r2SCAN+rVV10 run on In4Ga2AsSb5 [P3m1, #156], neutral Ga on the Sb site (Ga(Sb)) (site 4 of 5), 36-atom cell, from the pure elements (remark: doubtful) finished: defect formation energy = 1.21 eV
r2SCAN run on InAl4As3Sb2 [Cm], neutral Sb vacancy (site 2 of 2), 30-atom cell, from the pure elements (remark: doubtful) finished: defect formation energy = 3.26 eV
BEEF-vdW run on Nb2AsP [C2], neutral Nb vacancy (site 2 of 4), 36-atom cell, from the pure elements (remark: doubtful: it includes the strain energy of another functional's geometry) finished: defect formation energy = 3.99 eV
AM05 run on LiTl2GaF6 [P-3m1, #164], neutral Tl vacancy (V(Tl)), 30-atom cell, from the pure elements (remark: doubtful: it includes the strain energy of another functional's geometry) finished: defect formation energy = 3.39 eV
SevenNet-0+D3(BJ) (machine-learned potential) run on LuGe2TaO8 [I-4, #82], neutral Ge vacancy (V(Ge)) (site 1 of 2), 24-atom cell, from the pure elements finished: defect formation energy = 10.64 eV
optB88-vdW run on Sn2PtS5Se, neutral Sn vacancy (next to 6 S) in a sheet, 27-atom cell, from the pure elements (remark: doubtful: it includes the strain energy of another functional's geometry) finished: defect formation energy = 4.37 eV
SevenNet-l3i5 (machine-learned potential) run on VCr3 [Cmcm, #63], neutral vanadium vacancy (Vac(V)), 32-atom cell, V-rich finished: defect formation energy = 2.96 eV
r2SCAN+D3(BJ) run on Sc4S3 [Cmmm, #65], neutral S vacancy (V(S)) (site 1 of 2), 28-atom cell, Sc-rich finished: defect formation energy = 0.80 eV
PBEsol run on Nb4NiP [P4/mcc, #124], neutral interstitial O (O(i)), 24-atom cell, from the pure elements finished: defect formation energy = -2.14 eV
LDA run on ordered Si0.5Ge0.1Sn0.4 [I-4m2, #119], neutral Sn vacancy (V(Sn)) (site 2 of 2), 30-atom cell, from the pure elements (remark: doubtful: it includes the strain energy of another functional's geometry) finished: defect formation energy = 2.21 eV
SevenNet-0 (machine-learned potential) run on ordered Sn0.5Ge0.5 [P-4m2, #115], neutral Ge vacancy (V(Ge)) (next to 4 Sn), 32-atom cell, Ge-rich finished: defect formation energy = 0.42 eV
r2SCAN run on Hf3Co4Si4 [Immm, #71], neutral Co vacancy (V(Co)), 33-atom cell, from the pure elements finished: defect formation energy = 1.73 eV
r2SCAN+D3(BJ) run on TaNb2WS8 [Imm2, #44], neutral Ta on the Nb site (Ta(Nb)), 24-atom cell, from the pure elements (remark: doubtful: the cells may differ in a second way, such as a distortion that only some of them made, so their differences needn't come from the stated change) finished: defect formation energy = -0.08 eV
r2SCAN+rVV10 run on NbMn8Ru3 [P3m1, #156], neutral Ru on the Mn site (Ru(Mn)) (site 2 of 4), 36-atom cell, from the pure elements (remark: doubtful: the reference from which the result counts may be unsound) finished: defect formation energy = 0.25 eV
HSE06 run on TiNiSi [P-62m, #189], neutral Ti vacancy (V(Ti)), 27-atom cell, from the pure elements (remark: doubtful: it includes the strain energy of another functional's geometry) finished: defect formation energy = 3.17 eV
r2SCAN run on La4Rh [I41/amd], neutral Rh vacancy, 30-atom cell, Rh-rich finished: defect formation energy = 2.48 eV
PBEsol run on CdHg2Zn3S6 [P3m1, #156], neutral Hg vacancy (V(Hg)) (site 1 of 2), 48-atom cell, from the pure elements (remark: doubtful) finished: defect formation energy = 1.97 eV
r2SCAN+rVV10 run on Zr5Sb3S [P-31m, #162], neutral S vacancy (V(S)), 54-atom cell, from the pure elements finished: defect formation energy = 2.51 eV
PBEsol run on Ca2PtAuN [P4/mmm, #123], neutral N vacancy (V(N)), 30-atom cell, from the pure elements finished: defect formation energy = 1.48 eV
PBEsol run on NaCuClI [P3m1, #156], neutral Cu vacancy (V(Cu)), 36-atom cell, from the pure elements finished: defect formation energy = -0.21 eV
rev-vdW-DF2 run on La2Pd3IrSn4 [P-4m2], neutral La vacancy, 30-atom cell, from the pure elements (remark: doubtful: it includes the strain energy of another functional's geometry) finished: defect formation energy = 3.83 eV
r2SCAN run on MnNi5Sb [P4/mmm, #123], neutral Sb on the Ni site (Sb(Ni)) (12-fold site), 28-atom cell, from the pure elements finished: defect formation energy = 0.82 eV
r2SCAN+D3(BJ) run on Nb4AgSnC2 [P-6m2, #187], neutral Sn self-interstitial (Sn(i)), 32-atom cell, from the pure elements finished: defect formation energy = -0.06 eV
PBEsol run on La2Pd3InSi4 [P-4m2, #115], neutral Pd on the La site (Pd(La)), 30-atom cell, from the pure elements finished: defect formation energy = 3.91 eV